Computed values

Within a mean-field microkinetic model on optB88-vdW//rev-vdW-DF2 (worse than guessing on published processes), thermal ALD of Mo on Mo(110) using MoOCl4 and H2 (doses: 10 Pa for 2 s then 100 Pa for 10 s, with 5 s purges) (remark: this model missed its lab check; saturation is unsure, as dense layers rebuild the surface; no growth of Mo, with solid MoCl2 favoured; that may be false, as this functional puts deposition too far uphill; not yet steady) is found to have a net Mo growth per cycle (100 °C) of 0.00 atoms/nm².
Within a mean-field microkinetic model on rev-vdW-DF2 (worse than guessing on published processes), thermal ALD of Mo3Si on Si-terminated Mo3Si(110) using MoOCl4 and then SiH2I2 (doses: 10 Pa for 2 s then 100 Pa for 10 s, with 5 s purges) (remark: this model missed its lab check; some by-products' volatility is assumed; saturation is unsure, as dense layers rebuild the surface; no growth of Mo3Si, with solid SiO2 favoured; that may be false, as this functional puts deposition too far uphill; the amount may depend on the film's assumed reach) is found to have a net Mo growth per cycle (100 °C) of 0.00 atoms/nm² and a net Si growth per cycle (100 °C) of 0.00 atoms/nm².